Simulation summary

According to r²SCAN+rVV10, O5SbW in P21 has a volume of 12 Å³ per atom.